Computed values

We ran r2SCAN meta-GGA on HfTaSi4C6 in Cm and found that its average nearest-neighbor distance at the 4-coordinate Ta site is 2.087 angstrom.